DFT results

| Compound | Symmetry | experiment | Theory | Result |
|---|---|---|---|---|
| CsCl-type RhIn | Pm-3m | - | r²SCAN | density 10.99 g/cm³; energy above competing phases -149 meV/atom; cohesive energy 4.44 eV/atom; states at Fermi level 0.64 per eV per atom |
| CuGaBr4 | P-42c | - | r²SCAN | density 4.24 g/cm³; energy above competing phases -38 meV/atom; cohesive energy 2.79 eV/atom |
| CrKBr<sub>3</sub> | Pnma | - | r2SCAN+rVV10 | density 3.99 g/cm³; energy above competing phases -5 meV/atom; cohesive energy 3.21 eV/atom; states at Fermi level 0.19 per eV per atom |
| Be<sub>2</sub>GdLaO<sub>5</sub> | P-1 | - | r²SCAN | density 6.62 g/cm³; energy above competing phases 45 meV/atom; cohesive energy 6.64 eV/atom |
| PdCl<sub>2</sub> | C2/c | PdCl2 (phase not stated): density = 4 g/cm³ (291 K), cohesive energy = 2.83 eV per atom (heats of formation) | r2SCAN+rVV10 | density 4.28 g/cm³; energy above competing phases 31 meV/atom; cohesive energy 3.04 eV/atom |
| high-temperature LiBH<sub>4</sub> | - | LiBH4 (Pnma): density = 660 kg/m³ (298 K) | r²SCAN | density 0.66 g/cm³; energy above competing phases 35 meV/atom; cohesive energy 3.19 eV/atom |
| Ba6PtI10 | P-1 | - | r2SCAN+rVV10 | density 4.83 g/cm³; energy above competing phases 143 meV/atom; cohesive energy 3.81 eV/atom |
| Ta<sub>2</sub>Sc<sub>3</sub>N<sub>4</sub> | P-3m1 | - | r²SCAN | density 8.57 g/cm³; energy above competing phases -15 meV/atom; states at Fermi level 0.13 per eV per atom |
| LuYAg2Se4 | Imma | - | r2SCAN+rVV10 | density 7.04 g/cm³; energy above competing phases 37 meV/atom; cohesive energy 4.62 eV/atom |
| ZrHoS<sub>2</sub> | R-3m | - | PBE | density 6.93 g/cm³; energy above competing phases 135 meV/atom; states at Fermi level 0.47 per eV per atom |
| BaYO(BO3) | P-6 | - | r²SCAN | density 4.92 g/cm³; energy above competing phases 49 meV/atom; cohesive energy 6.67 eV/atom |
| RhF<sub>6</sub> | R-3 | RhF6 (phase not stated): density = 3.1 g/cm³ | r²SCAN | density 3.70 g/cm³; energy above competing phases -105 meV/atom; cohesive energy 2.96 eV/atom |